ZrTiV2Si4 (space group Pmm2) by DFT (LDA) (remark: doubtful: it includes the strain energy of another functional's geometry) → ΔEf -0.47 eV/atom
BaZnAsF (space group P4/nmm), uniaxial strain ε = -0.8% along [100] by DFT-PBEsol → calculated band gap 0.22 eV
Ta2O5 (ditantalum pentoxide) (space group Pmmn) by DFT-PBEsol → d_max from Ta to its first coordination shell 2.195 angstrom
Zn2Cd4SeTe5 (space group Pmm2) by PBE0@PBE → calculated band gap 2.22 eV
Ag2PbGeSe4 (space group I-4), +2% uniaxial strain along [110], other dimensions held by DFT-PBE → strain energy Es 1.724 meV per atom, uniaxial stress (tension positive) 0.955 GPa
Li2NbBiO6 (space group R3), uniaxial strain ε = +1% along [0001] by MACE-MPA-0 (machine-learned potential) → strain energy Es 0.443 meV per atom, uniaxial stress (tension positive) 1.150 GPa
CuZr (space group Cm) by PET-OMat-S (machine-learned potential) → volume 17.5 Å^3/atom
AlB7P8 (space group Fmm2) by r2SCAN+rVV10 (remark: doubtful) → hole effective mass (harmonic mean over directions) 0.495 m_0